First-principles data

formula	space group	method	result
Li2CaGeO4	I-42m	hybrid DFT (HSE06)	calculated band gap 6.2 eV
tetragonal sodium lanthanum tungstate	#82	an optimally tuned hybrid (PBE-based, with a spin-orbit correction)	calculated excess of the least direct gap over the band gap, by the optimally tuned hybrid 0.09 eV
TiMnBe	Cmcm	r2SCAN+rVV10	magnetic moment 0.0 μB per atom
spinel LiCr2O4	-	DFT (PBEsol)	width W of the frontier d bands 2.03 eV; strongest hopping in the frontier d bands 0.195 eV; spread of the frontier d orbitals' levels 0.01 eV
tetragonal Rb2(N3)I	#127	r2SCAN+rVV10	magnetic moment 0.0 μB per atom
cubic Sr6ThO8	#225	DFT (r2SCAN)	volume 18 Å³ per atom
NaAuS	P42/ncm	r2SCAN+rVV10	calculated least direct gap 2.45 eV
hexagonal CaScAu2Si2	#187	DFT (r2SCAN)	bulk modulus 89 GPa
hexagonal Ba3AsN	#176	hybrid DFT (HSE06)	formation energy -0.9 eV per atom
Ba3SiO3	P42/mcm	DFT (r2SCAN)	density 5.26 g/cm³; energy above competing phases 53 meV/atom; cohesive energy 5.23 eV/atom
orthorhombic Mn4SnBi3	#25	DFT (r2SCAN)	density 8.54 g/cm³; energy above competing phases 17 meV/atom; cohesive energy 2.91 eV/atom; states at Fermi level 0.31 per eV per atom
tetragonal Mg3Zn7Te10	#115	DFT (r2SCAN)	magnetic moment 0.0 μB per atom
Cs3VSe4	I-43m	DFT (PBE)	volume 41 Å³ per atom
K3Cu3FeF12	R-3	DFT (r2SCAN)	formation energy -2.4 eV per atom
rhombohedral barium manganate(V)	#166	DFT (r2SCAN)	largest atomic moment 1.44 μB; magnetisation 0.00 T; lead of parallel spins over the best other order -3 meV per magnetic atom
monoclinic Cs7Fe2Cl11	#12	r2SCAN+U+rVV10	density 3.83 g/cm³; energy above competing phases 27 meV/atom